## MnAu2Ga (space group Fm-3m), -1.2% uniaxial strain along [110]
PBEsol+DMFT results
calculated bandgap: 0.0 eV

## RbInAsH (space group P3m1)
PET-OMat-S (machine-learned potential) results
polycrystalline shear modulus in the Voigt-Reuss-Hill approximation: 16.55 GPa
E_VRH: 40.86 GPa
single-crystal elastic constant C11: 63.50 GPa
single-crystal elastic constant C12: 19.87 GPa
single-crystal elastic constant C13: 12.35 GPa
single-crystal elastic constant C33: 30.99 GPa

## Ca2PtAuP2 (space group P-6m2)
optPBE-vdW results
formation energy per atom: -1.0 eV/atom

## SrYAlGa3 (space group R3m)
HSE results
calculated bandgap: 0.0 eV

## Tm2In (space group P63/mmc), at 4 GPa
GGA-PBEsol results
relative volume change: -7.877 %

## Ca2SnF8 (space group C2/m), +1.5% shear strain between [010] and [001]
vdW-DF results
calculated minimum direct energy gap: 3.725 eV

## MgCdHg2Te4 (space group Cm)
MACE-MPA-0 (machine-learned potential) results
bulk modulus: 35 GPa

## AgHg2InTe3Se (space group Cm)
r²SCAN results
formation energy per atom: -0.3 eV/atom